First-principles data

compound; space group; case; functional; remark; result
H2 adsorbed on the Cl-precovered (7.8 nm⁻²), Al/Ir-terminated IrAl(110) surface; -; lateral cell area: 1.02 nm²; rev-vdW-DF2; -; intramolecular H–H bond length of the adsorbed species 0.75 angstrom
monoclinic hafnium dioxide; -; Y_{Hf}-Nb_{Hf} pair, charge -1, spin 1/2, about C1 symmetry, nucleus: Y with 7 O at 2.17 to 2.36 Å, part of the defect, 3.3 Å from the atom with the most spin; r2SCAN on HSE06 geometries; -; integrated spin magnetization in the atom's Voronoi volume 0.000 electrons
Ga dangling bond (backed by two As and one O) with an added Br near the Al2O3/cation-terminated In0.5Ga0.5As(001) interface; -; 0.4 Å into In0.5Ga0.5As from interface 1 (cation-terminated top (001) face of In0.5Ga0.5As, in contact with Al2O3); HSE06 hybrid DFT; "one site in one model; the site was built around H, so may be tight; a lower structure may be missing; not checked against measurements"; "energy required to remove the Br atom to a free neutral atom at fixed defect charge 0 3.31 eV; binding energy with respect to free atomic bromine (positive if favorable) for a Fermi level at the In0.5Ga0.5As valence band edge 2.46 eV; E_b vs. free Br atom (E_F = E_v + E_g/2 in In0.5Ga0.5As, > 0 if bound) 2.72 eV; binding energy with respect to free atomic bromine for a Fermi level at the In0.5Ga0.5As conduction-band edge (positive means favourable) 2.98 eV"
single scandium adatom on suspended monolayer HfS2 (1T polytype) without defects; -; -; RPBE on r2SCAN+rVV10 geometries; "not checked against measurements; assumes that the spin changes freely"; out-of-plane migration barrier through the layer from the landing site 2.99 eV
rhodium monosilicide; Pnma; vacancy-assisted Ag migration, substitutional on the Si site, paired with a Si vacancy, b < a < c setting; PBEsol on r2SCAN geometries; "not checked against measurements; activation energies built on it missed their lab check"; "activation energy for migration in the [010] direction 0.84 eV; upper bound on the barrier to 3D long-range migration, E_m 2.10 eV; maximum saddle-point energy of the dopant-moving jumps, with the lowest dopant–vacancy pair as zero 0.27 eV"
CH3O adsorbed on Rh(111) precovered with 11.9 F per nm²; -; 1.01 nm² cell; optB88-vdW//rev-vdW-DF2; the same calculation in rev-vdW-DF2 missed its lab check on clean surfaces; "formation energy relative to CH4(g), H2O(g) and H2(g) 0.87 eV; ΔE_ads relative to the clean surface (positive = weaker adsorption) 0.11 eV"
sphalerite-type ZnS(110) with a 2:1 mix of molecular and dissociated (SH + H) H2S, totaling one molecule per surface Zn; -; "band of the wag of SH2 bonded to Zn (mixed with the rock of SH2 bonded to Zn; the 2nd highest in wavenumber of 3 such; one mode per cell) at the reacting site after the step S-H* + MoO2Cl2 → S-MoO2Cl* + HCl, A_cell = 1.2 nm²"; rev-vdW-DF2; the product may have lower forms; harm. freq. 553 1/cm
bulk La2O3; P-3m1; etch reaction 1/2 La2O3(s) + 3 HCl(g) + CO(g) → LaCl3(CO)(g) + 1.5 H2O(g); RPBE//r2SCAN+rVV10; only r2SCAN+rVV10 has a lab check's verdict; overall energy of reaction per atom etched -0.89 eV
P substituting for Al at the coincidence θ-CuAl2–TaN interface (Al-terminated CuAl2(001), Ta-terminated WC-type TaN(0001)); -; area per solute 1.08 nm², supercell with 3:15 surface cells, rotation angle 15°, in-plane strains in TaN of 0.1% and -3.7%; r2SCAN meta-GGA; "not checked against measurements; an idealized interface, with no sites tried inside the TaN; may depend strongly on the coverage; the host has moments that may be an artifact; the conductor would break within itself first; the fracture surfaces are metastable"; E_seg^FS, substitutional solute from bulk CuAl2 to the CuAl2 fracture surface (negative = bound) -2.01 eV
monoclinic zirconium oxide; -; F_{O}-Cl_{O} pair, charge -1, spin 1/2, on the O site with 3 Zr at a mean 2.09 Å and the O site with 3 Zr at a mean 2.09 Å, about C1 symmetry, nucleus: O with 4 Zr at 2.10 to 2.29 Å, 2.1 Å from the atom with the most spin; r2SCAN on HSE06 geometries; "this charge is never the stable one; in a test radical the isotropic part was over 25% off the all-electron value"; "isotropic part of the ¹⁷O hyperfine tensor -3.74 MHz; A_dip(¹⁷O) (A∥ = A_iso + 2A_dip) -6.20 MHz"
amorphous Al2O3 on monolayer MoS2; -; "S atom (bonded to 3 Mo at 2.36 to 2.37 Å; 3.2 Å from the defect's centre; 1.4 Å into the monolayer MoS2 from the other interface) at an S vacancy (charge -2; spin moment 2 μB; 1.6 Å into the monolayer MoS2 from the interface) in a stack"; HSE06 ΔSCF on HSE06+D3(BJ) geometries; "atoms' shifts narrowly missed their lab check; one small model of the interface; the mean of any spin-split line"; S 2p BE shift vs. the same atom without the defect -1.10 eV
amorphous In-Ga-Zn oxide (In:Ga:Zn = 2:1:1); -; "O atom (bonded to 3 In and 1 Ga; 3.12 Å from the defect) at an O vacancy holding one H (charge -1; as H on metal; the missing O was bonded to 3 In and 1 Zn; nearest metals In at 1.8 Å, In at 2.1 Å, Zn at 2.2 Å, In at 2.3 Å and Ga at 3.2 Å)"; LAK on r2SCAN geometries; "such values missed their lab check; a learned potential made the glass; it may ionize in a larger cell; metals trap two of the electrons, and in HSE06 such forms are almost never as stable as charge +1"; C_Q(¹⁷O) 1.98 MHz
Ge(100)-(2×1), with one H on each dimer atom; -; ordered monolayer of the alkene C13H24 (Ge-H* + R-CH=CH2 → Ge-CH2CH2R*, R = undec-10-enyl), 3.13 molecules per nm², 1 per cell; r2SCAN+rVV10 on rev-vdW-DF2 geometries; "this kind of calculation missed its lab check; such changes were mostly too negative"; work function shift ΔΦ on coating (vacuum-level step, excluding band bending) -0.51 eV
bare monoclinic WO3(001); -; recoil ejection of WO from the surface, kick along the outward normal to the group WO as a whole, which has 5 W-O bonds to the surface and whose W lies 1.65 Å below the highest atom, 1.08 nm² cell at 0 K, one trajectory after a recoil of 13.67 eV, the departing fragment being the kicked atoms with any ligands that hung on them, less any that have broken away; r2SCAN molecular dynamics; may be off, as the trajectory didn't conserve energy well; "KE_⊥ of the departing fragment at 15.33 fs 11.57 eV; KE_⊥ of the departing fragment at 31.24 fs 7.73 eV; KE_⊥ of the departing fragment at 52.18 fs 4.27 eV; KE_⊥ of the departing fragment at 80.25 fs 3.57 eV; KE_⊥ of the departing fragment at 107.25 fs 3.45 eV; KE_⊥ of the departing fragment at 137.25 fs 1.86 eV"
Mg_B–V_N complex in free-standing monolayer h-BN; -; -; rev-vdW-DF2; "depends on the cell's size; not checked against measurements"; binding energy E_b for neutral defects (positive means attraction) 5.43 eV
α-cristobalite SiO2(101) with 4.9 single silanols per nm²; -; band of the Mo-N stretch of N bonded to two C and Mo (one mode per cell) at the reacting site after the step O-H* + Mo(NtBu)2(NMe2)2 → O-Mo(NtBu)2(NMe2)* + HNMe2, 1.6 nm² cell; r2SCAN+rVV10; "such values missed their lab check in r2SCAN+rVV10; the product may have lower forms"; "harm. freq. 591 1/cm; harmonic wavenumber ν̃ of the deuterated analogue (D instead of H) 534 1/cm"
substitutional Pd at a top-layer Si site of the Si-terminated tetragonal WSi2(112) surface; -; -; BEEF-vdW on rescaled rev-vdW-DF2 geometries; "the same calculation in rev-vdW-DF2 missed its lab check on pure metals; metastable, as the impurity lies lower away from the site"; "ΔE_sub (Pd from Pd(s), Si to Si(s)) 0.02 eV; segregation energy relative to the equivalent site 4.4 Å below the surface (negative if this site is favored) -2.09 eV"
second saddle point along the reaction path for In–N bond rupture by HF in water-solvated In(OH)2(H2O)-NHIn(OH)2(H2O) (cluster model for InN); -; "3 further explicit waters, etchant at 1 mol/L, a path on which the metal first binds the new group; at this point: In-N breaks and H transfer"; B3LYP-D4/C-PCM; -; magnitude of the imaginary frequency ν‡ 145 1/cm
beta-Si3N4; P63/m; Al on Si's site next to B on Si's site, in its lowest form at each charge; DD-r2SCAN; not checked against measurements; "lowest eigenvalue of the elastic dipole tensor in charge state 0 (positive for lattice expansion) -18.4 eV; second-largest principal component of the elastic dipole tensor for charge state 0 (positive if the defect expands the lattice) 0.8 eV; P_1 in the 0 charge state (elastic dipole principal values ordered P_1 ≥ P_2 ≥ P_3, positive for dilatation of the crystal) 14.0 eV"
CoCl2(10-14) with an extra CoCl2 formula unit; -; reaction CoBr2* → CoBr2(g) at the added Co atom (originally bonded to 4 Cl), A = 1.49 nm² per surface cell; r2SCAN+rVV10; not checked against measurements; energy change on desorption of the etch product 1.52 eV
sinoite (disilicon dinitride oxide); -; Al_{Si}-Al_{Si} pair, charge -1, spin 1/2, about C1 symmetry, nucleus: O with 1 Si at 1.59 Å and 1 Al at 1.70 Å, 2.81 Å from the atom with the most spin; HSE06 hybrid DFT; -; p-orbital spin population in the atom's PAW sphere 0.012 electrons
O vacancy with added H and F near the interface of orthorhombic Hf0.5Zr0.5O2(100) on amorphous SiO2; -; 0.3 Å from interface 1, on the orthorhombic Hf0.5Zr0.5O2 side; TASK; "one site in one model; shallow levels aren't counted"; "most stable charge state for E_F at the valence band maximum of orthorhombic Hf0.5Zr0.5O2 2 e; thermodynamically stable charge state at E_F = E_CBM of orthorhombic Hf0.5Zr0.5O2 -2 e"
RuO2; P42/mnm; F trapped at a vacancy of Ru, F next to 2 Ru and 2 O, host O displaced off the lattice sites, including the vacancy's formation, F taken from F2 gas, removed Ru referred to the pure element; r2SCAN meta-GGA; "not checked against measurements; run without spin, though r2SCAN would give the crystal moments"; "heat of solution without zero-point correction 3.39 eV; solution energy E_sol including zero-point energy 3.42 eV"
amorphous indium gallium zinc oxide with an atomic ratio of In:Ga:Zn = 1:2:1; -; "O atom (neighbours Ga at 1.82 Å (which has 4 O), Ga at 1.87 Å (4 O), In at 2.24 Å (6 O); 2.72 Å from the defect) at an O vacancy holding one H (charge +1; as H on metal; the missing O was bonded to 2 Ga and 1 Zn; nearest metals Ga at 1.6 Å, Zn at 2.6 Å, Ga at 2.7 Å, Ga at 2.9 Å and Ga at 3.1 Å)"; HSE06 ΔSCF on r2SCAN geometries; "not checked against measurements; a learned potential made the glass; without the cell's charged background, about 0.2 eV higher per unit of positive charge"; O 1s core-level shift (CLS) from the mean O binding energy in the pristine film 0.54 eV
wurtzite aluminium nitride; P6_3mc; O_{N}-Li_{Al} pair, charge +1, spin 1, about Cs symmetry, nucleus: Al with 4 N at 1.87 to 1.89 Å, 1.89 Å from the atom with the most spin, mean of 2 alike, the higher in isotropic coupling's size of 2 such; PBEsol on HSE06 geometries; -; "aluminum-27 nuclear quadrupole coupling eQV_zz/h 2.83 MHz; integrated spin magnetization in the atom's Voronoi volume -0.001 electrons"
magnesium aluminum oxide spinel; Fd-3m; point defect Ir_{Mg}; HSE06 hybrid DFT; -; "nearest-neighbor Ir-O distance (charge state 0) 2.06 angstrom; off-center displacement of Ir (charge state 0) 0.00 angstrom; nearest-neighbor Ir-O distance (charge state -2) 1.91 angstrom; off-center displacement of Ir (charge state -2) 0.81 angstrom; nearest-neighbor Ir-O distance (charge state -3) 1.97 angstrom; off-center displacement of Ir (charge state -3) 0.83 angstrom"
prereaction complex for gas-phase formation of WO2(OOH)Cl and HCl from WO2Cl2 and H2O2 by protonolysis; -; in the singlet electronic state; ωB97X-D3(BJ); -; "W–Cl separation for the bond that undergoes scission in the reaction 2.28 angstrom; Mayer bond order of the W–Cl bond broken in the reaction 1.02; H–O separation for the bond that undergoes scission in the reaction 0.97 angstrom; Mayer bond order of the H–O bond broken in the reaction 0.95; W–O separation for the bond created by the reaction 2.50 angstrom; tungsten-oxygen bond order from Mayer analysis for the bond that the reaction forms 0.23"
zinc-blende Si0.5Ge0.5; -; point defect Au_{Si}, an ordered alloy, charge 0, spin 1/2, about Cs symmetry, nucleus: Si with 4 Ge at 2.35 to 2.40 Å, 4.78 Å from the atom with the most spin; r2SCAN on HSE06 geometries; "not the lowest state that a search found; the ground state is unsure; sensitive to the k-mesh"; integrated spin magnetization in the atom's Voronoi volume -0.011 electrons
GaF3(01-12) with an extra GaF3 formula unit; -; reaction Ga(C2H5)3* → Ga(C2H5)3(g) at the added Ga atom (originally bonded to 6 F), A = 2.01 nm² per surface cell; rev-vdW-DF2//r2SCAN+rVV10; "not checked against measurements; a state may be metastable"; energy change on desorption of the etch product 2.15 eV
vapor-phase conversion of RuH2(PF3)3 into RuH3(SiHCl2)(PF3)3 via SiH2Cl2 oxidative addition; -; -; ωB97X-D3(BJ); -; "atomic charge of Ru in the first reactant from Hirshfeld population analysis 0.06 e; reacting Si-H bond distance in reactant 2 1.47 angstrom; second-reactant Mayer bond order for the Si–H bond that undergoes reaction 0.94; Hirshfeld (stockholder) charge of silicon in the second reactant 0.35 e"
free-standing TiO2 in the rutile structure (P42/mnm, (110) slab, thickness = 6 cation layers); -; 2×1 cell, bare, 1 Al_Ti + 1 H_i per 38 Å² cell, dopants in the second cation layer; r2SCAN on r2SCAN+rVV10 geometries; not checked against measurements; "solution energy (taking up corundum and H2O and giving off rutile TiO2) -0.110 eV per Al; vacuum-level offset of the doped film minus that of the undoped film (dopant-side face relative to the opposite face) 0.09 eV"
SiC (4H polytype, (0001) surface, each top Si singly H-terminated); -; etch step (*C)3Si• + COF2(g) → (*C)3SiF + COF(g) (the dangling bond taking F from COF2), 0.98 nm² slab model; r2SCAN+rVV10; "not checked against measurements; on the hexagonally stacked one of this polytype's two terraces"; "binding energy of the reactant to the surface (negative if bound) -0.16 eV; reaction energy ΔE_r (free reactants → free products) -1.34 eV; adsorbed product complex energy with respect to the isolated reactants -1.51 eV; desorption energy E_des of the volatile product 0.17 eV"